{"formula": "tantalum gallium phosphide (Ta8GaP3)", "sg": "P422, No. 89", "xc": "SevenNet-l3i5 (machine-learned potential)", "remark": "without LO-TO splitting", "top optical phonon [cm⁻¹]": 372}
{"formula": "Pb2Mg2SSe3", "sg": "P3m1, No. 156", "xc": "r2SCAN", "volume [Å³ per atom]": 31}
{"formula": "niobium tungsten germanide (Nb2WGe2)", "sg": "P4/mbm, No. 127", "xc": "SOGGA", "volume [Å³ per atom]": 16}
{"formula": "VRhCoNi", "sg": "Pmmm", "case": "on the lattice of VRhCoPt", "xc": "PBEsol", "remark": "doubtful", "orbital moment of the most magnetic element [μB]": 0.065}